Calculated properties

## TlGaZr₂O₆ (thallium gallium zirconium oxide) (space group Amm2, orthorhombic)
SevenNet-0 (machine-learned potential) results
softest optical mode frequency at q = 0 (negative if unstable): -42.39 cm-1

## CoCuAl₂ intermetallic (space group P4/mmm, tetragonal)
PET-OMat-S (machine-learned potential) results
softest optical mode frequency at q = 0 (negative if unstable): 148.4 cm-1

## TaNbN₂ (tantalum niobium nitride) (space group P6̄m2, hexagonal)
PET-MAD-S 1.6 (machine-learned potential) results
softest optical mode frequency at q = 0 (negative if unstable): 152.1 cm-1

## W₂SSeTe₂ (space group P3m1, trigonal), (0001)-plane biaxial strain: +3%, cell clamped out of plane
r²SCAN+D3(BJ) results
softest optical mode frequency at q = 0 (negative if unstable): 19.99 cm-1

## FeCoNi₂B₄ (iron cobalt nickel boride) (space group Pmm2, orthorhombic)
PET-OMat-S (machine-learned potential) results
softest optical mode frequency at q = 0 (negative if unstable): 151.6 cm-1

## WTa3O8 (space group Cmmm)
MACE-MPA-0 (machine-learned potential) results
remark: doubtful: it relaxed to a cell whose proportions differ from the given one's by over 8%
softest optical mode frequency at q = 0 (negative if unstable): 45.67 cm-1

## Pb₄SnS₃Te₂ (space group I4mm, tetragonal)
SevenNet-l3i5 (machine-learned potential) results
softest optical mode frequency at q = 0 (negative if unstable): -113.5 cm-1

## Al₃P₂As (space group Imm2, orthorhombic)
PBE results
softest optical mode frequency at q = 0 (negative if unstable): 113.5 cm-1

## rhombohedral MoS₂
GFN1-xTB (tight binding) results
remark: doubtful: it relaxed to a cell whose proportions differ from the given one's by over 8%
softest optical mode frequency at q = 0 (negative if unstable): 239.8 cm-1

## Ir₄GeSi₃ (space group Pm, monoclinic)
PET-OMat-S (machine-learned potential) results
softest optical mode frequency at q = 0 (negative if unstable): 83.79 cm-1

## SnGeSi₂O₈ (space group Immm, orthorhombic), under 12 GPa
PBEsol results
softest optical mode frequency at q = 0 (negative if unstable): 126.5 cm-1
orientationally averaged electronic relative permittivity εr,∞: 3.857
zero-frequency electronic refractive index (directional average): 1.964

## RbCuTiN₂ (rubidium copper titanium nitride) (space group P4̄m2, tetragonal)
MACE-MPA-0 (machine-learned potential) results
softest optical mode frequency at q = 0 (negative if unstable): 49.42 cm-1

## CuAlCl4 (space group P-42c)
r²SCAN results
softest optical mode frequency at q = 0 (negative if unstable): 33.73 cm-1

## In5P4As (space group I-4)
PET-OMAD-S+D3(BJ) (machine-learned potential) results
softest optical mode frequency at q = 0 (negative if unstable): 67.06 cm-1

## delta-TiCu
PET-OMat-S (machine-learned potential) results
remark: doubtful: it relaxed to a cell whose proportions differ from the given one's by over 8%
softest optical mode frequency at q = 0 (negative if unstable): 197.3 cm-1

## Mg3Hg2ZnSe6 (space group P3m1)
PET-OMAD-S (machine-learned potential) results
softest optical mode frequency at q = 0 (negative if unstable): 15.11 cm-1